LiNb4O6 (Pmmm) / DFT-r2SCAN / length of lattice vector a 4.118 Å / cell length b 4.157 Å / cell length c 8.240 Å
Nb2Ni7 (C2/m), V substituting for Nb, 25% V / DFT-r2SCAN / length of lattice vector a 4.496 Å / mean dopant–neighbour distance over the 16 closest atoms 2.756 Å / per-atom volume change ΔV/V0 -1.607 %
Ni3Sn2 (R-3m) / DFT-r2SCAN / length of lattice vector a 5.219 Å / cell length c 19.56 Å / ρ 8.930 g/cm^3 / mean NN distance 2.549 Å / minimum nearest-neighbour distance 2.517 Å
Mg2Rh5B2Ge (P4/mbm), Zn replacing Mg, 12.5% Zn substitution / DFT-r2SCAN / length of lattice vector a 9.326 Å / cell length c 2.902 Å / mean dopant–neighbour distance over the 15 closest atoms 2.816 Å / per-atom volume change ΔV/V0 -0.329 %
Ti4MnAu3 (P4/mmm) / DFT-r2SCAN / length of lattice vector a 2.995 Å / cell length c 14.24 Å
CdZn2Se3 (P3m1), Al replacing Zn (site 1 of 2), sublattice concentration 1/8 / DFT-r2SCAN / length of lattice vector a 4.138 Å / cell length c 10.20 Å / mean dopant–neighbour distance over the 4 closest atoms 2.459 Å / per-atom volume change ΔV/V0 1.933 %
Ti2Rh (I4/mmm), Nb replacing Ti, 10% Nb substitution / DFT-r2SCAN / length of lattice vector a 3.059 Å / cell length c 9.851 Å / mean dopant–neighbour distance over the 14 closest atoms 2.911 Å / per-atom volume change ΔV/V0 1.052 %
LaPd3Ni2 (P6/mmm) / DFT-r2SCAN / length of lattice vector a 5.336 Å / cell length c 4.069 Å / ρ 9.525 g/cm^3 / mean NN distance 2.640 Å / mean bond length at the Pd site for 8-fold coordination 2.610 Å
GaBi3 (Pm-3m) / DFT-r2SCAN / length of lattice vector a 4.885 Å / ρ 9.921 g/cm^3 / mean NN distance 3.455 Å / mean bond length at the Bi site for 12-fold coordination 3.455 Å
Ag2ZnSnS3Te (P1) / DFT-r2SCAN / length of lattice vector a 5.658 Å / cell length b 5.660 Å / cell length c 7.345 Å
La2Pd2PAsO2 (P4mm) / DFT-r2SCAN / length of lattice vector a 4.193 Å / cell length c 8.329 Å / ρ 7.127 g/cm^3 / mean NN distance 2.407 Å / mean bond length at the Pd site for 4-fold coordination 2.445 Å
2H epsilon-gallium selenide, Bi replacing Ga (site 1 of 2), sublattice concentration 1/16 / r²SCAN+D3(BJ) / length of lattice vector a 3.776 Å / cell length c 16.18 Å / mean dopant–neighbour distance over the 4 closest atoms 2.796 Å / per-atom volume change ΔV/V0 1.884 %
Sc5AsSe4 (Immm) / DFT-PBEsol / length of lattice vector a 3.823 Å / cell length b 5.389 Å / cell length c 19.10 Å / ρ 5.196 g/cm^3 / mean NN distance 2.683 Å / minimum nearest-neighbour distance 2.655 Å
platinum ditelluride (PtTe2) (P-3m1), P replacing Pt, sublattice concentration 1/9 / DFT-PBEsol / length of lattice vector a 4.021 Å / cell length c 5.218 Å / mean dopant–neighbour distance over the 6 closest atoms 2.762 Å / per-atom volume change ΔV/V0 0.135 %
NbMo3Se6Te2 (P1), P replacing Se (site 1 of 6), sublattice concentration 1/12 / r²SCAN+D3(BJ) / length of lattice vector a 3.368 Å / cell length b 5.880 Å / cell length c 13.64 Å / mean dopant–neighbour distance over the 3 closest atoms 2.412 Å / per-atom volume change ΔV/V0 -1.167 %
Pd2AuZn (P4/mmm), Hg substituting for Au, 1 in 8 / DFT-r2SCAN / length of lattice vector a 2.959 Å / cell length c 6.909 Å / mean dopant–neighbour distance over the 12 closest atoms 2.894 Å / per-atom volume change ΔV/V0 0.482 %
TiMo3Se2Te6 (P3m1), S substituting for Te (site 1 of 6), 1 in 18 / r²SCAN+rVV10 / length of lattice vector a 3.511 Å / cell length c 27.59 Å / mean dopant–neighbour distance over the 3 closest atoms 2.412 Å / per-atom volume change ΔV/V0 -1.159 %
1T-palladium ditelluride, Ir replacing Pd, sublattice concentration 1/9 / DFT-r2SCAN / length of lattice vector a 4.061 Å / cell length c 5.234 Å / mean dopant–neighbour distance over the 6 closest atoms 2.652 Å / per-atom volume change ΔV/V0 -0.167 %
V3FeGaSe8 (R3m) / DFT-r2SCAN / length of lattice vector a 7.221 Å / cell length c 17.74 Å
ordered Zr0.5Ti0.5Se2 (P2/m), N replacing Se (next to 2 Ti and 1 Zr), sublattice concentration 1/16 / r²SCAN+D3(BJ) / length of lattice vector a 6.028 Å / cell length b 3.641 Å / cell length c 6.305 Å / mean dopant–neighbour distance over the 3 closest atoms 1.966 Å / per-atom volume change ΔV/V0 -2.577 %
SnGe3SeTe3 (Pm), Ag replacing Sn, sublattice concentration 1/4 / DFT-r2SCAN / length of lattice vector a 7.231 Å / cell length b 4.150 Å / cell length c 7.848 Å / mean dopant–neighbour distance over the 6 closest atoms 3.086 Å / per-atom volume change ΔV/V0 -2.119 %
Ir3Ni4 (I4/mmm), Rh replacing Ir (next to 8 Ir and 4 Ni), sublattice concentration 1/15 / DFT-r2SCAN / length of lattice vector a 2.667 Å / cell length c 23.88 Å / mean dopant–neighbour distance over the 12 closest atoms 2.640 Å / per-atom volume change ΔV/V0 -0.138 %
W3MoSeTe7 (P3m1) / r²SCAN+rVV10 / length of lattice vector a 3.508 Å / cell length c 28.16 Å
Mo3Si4C7 (R3m) / DFT-r2SCAN / length of lattice vector a 3.104 Å / cell length c 57.21 Å
SrPdBi2O6 (R3), Te replacing Bi (site 2 of 2), sublattice concentration 1/8 / DFT-r2SCAN / length of lattice vector a 5.959 Å / cell length c 14.80 Å / mean dopant–neighbour distance over the 6 closest atoms 2.268 Å
Ca4PdAg (P4/mcc) / DFT-r2SCAN / length of lattice vector a 7.276 Å / cell length c 6.665 Å
Mo4IrPt2Ni (Amm2) / DFT-r2SCAN / length of lattice vector a 4.455 Å / cell length b 5.492 Å / cell length c 9.587 Å / ρ 14.51 g/cm^3 / mean NN distance 2.719 Å / mean bond length at the Ir site for 12-fold coordination 2.748 Å
anti-bixbyite zinc nitride, S replacing N (site 2 of 2), sublattice concentration 1/16 / DFT-r2SCAN / length of lattice vector a 9.840 Å / mean dopant–neighbour distance over the 6 closest atoms 2.425 Å / per-atom volume change ΔV/V0 3.889 %
Ba2Ir3O9 (I23), Fe replacing Ir, sublattice concentration 1/6 / DFT-r2SCAN / length of lattice vector a 9.393 Å / mean dopant–neighbour distance over the 6 closest atoms 1.903 Å / per-atom volume change ΔV/V0 -1.839 %
LaRhGa, (10-10)-cut slab, with a thickness of about 12 Å, orientation given in the ordered crystal's own axes / DFT-PBEsol / length of lattice vector a 4.165 Å / cell length b 7.073 Å / mean NN distance 2.710 Å / height difference Δz between the highest and lowest atoms 10.97 Å
In7As5Sb2 (I-4m2) / DFT-r2SCAN / length of lattice vector a 4.414 Å / cell length c 43.62 Å
4H-barium ruthenate, Bi replacing Ru, sublattice concentration 1/8 / DFT-r2SCAN / length of lattice vector a 5.766 Å / cell length c 9.820 Å / mean dopant–neighbour distance over the 6 closest atoms 2.294 Å / per-atom volume change ΔV/V0 4.930 %